{"formula": "cubic ordered GaAs0.875P0.125", "sg": "F-43m, no. 216", "case": "(100) surface plane, top layer a half layer of Ga, then 4 As, from the bulk band edges", "xc": "HSE06 hybrid DFT", "electron affinity [eV]": 3.46}